Calculated properties

## Al4Mo [Cm, #8], tin atom occupying a molybdenum lattice site (10-fold site), sublattice concentration 1/6
PET-OMAD-S (machine-learned potential) results
substitution energy: 2.78 eV

## PdPt3Ca2Ge4 [C222, #21], antimony atom occupying a germanium lattice site (site 2 of 3), sublattice concentration 1/12
PBEsol results
substitution energy: 0.49 eV